crystal, space group, method, longitudinal elastic wave velocity [km s⁻¹], transverse sound velocity [km s⁻¹], Debye temperature θD [K]
Ni3TeO6, R3, r²SCAN+U, 6.84, 3.69, 561